Calculations on HfPtSSe3 (No. 6) with OFR2 (remark: doubtful) yield a CBM effective mass of 0.34 mₑ.
Calculations on Cd2MgSeTe2 (No. 44) with DFT (PBEsol) yield a CBM effective mass of 0.09 mₑ.
With rVV10, we obtain for HfS10Sn4 (No. 12) (remark: doubtful) a CBM effective mass of 0.70 mₑ.
Calculations on Sr2ZnO2Br2 (C2/m) with DFT (r2SCAN) yield a CBM effective mass of 0.38 mₑ.
Calculations on Ga2S5 (C2/m) with HSE06+D3(BJ) yield a CBM effective mass of 0.32 mₑ.
With SOGGA, we obtain for ordered Rb0.5K1.5TlI3 (No. 5) (remark: doubtful) a CBM effective mass of 0.39 mₑ.
With WC, we obtain for S3Sn2Sr (No. 164) a CBM effective mass of 0.21 mₑ.
Calculations on ordered Hf0.2Zr0.8S2 (No. 12) with r²SCAN+rVV10 (remark: doubtful) yield a CBM effective mass of 0.67 mₑ.
Calculations on ordered CaAl0.5Ga1.5Te4 (No. 6) with DFT (PBEsol) yield a CBM effective mass of 0.22 mₑ.
Calculations on BaN2Sr4Te2 (No. 12) with hybrid DFT (HSE06) yield a CBM effective mass of 0.24 mₑ.
Calculations on ordered In0.2Ga0.2Al0.6P (No. 44) with DFT (r2SCAN) (remark: doubtful) yield a CBM effective mass of 0.34 mₑ.
With DFT (r2SCAN), we obtain for In2N7Sc3Y2 (No. 160) a CBM effective mass of 0.50 mₑ.
With DFT (PBEsol), we obtain for BaCaMgTe3 (No. 63) a CBM effective mass of 0.41 mₑ.
With N12, we obtain for ordered CdSe0.125Te0.875 (No. 111) a CBM effective mass of 0.05 mₑ.
Calculations on O4Rb4Ru (No. 12) with DFT (r2SCAN) (remark: doubtful) yield a CBM effective mass of 4.13 mₑ.
Calculations on Na2La4Ta2S11O (P1) with DFT (PBEsol) yield a CBM effective mass of 0.83 mₑ.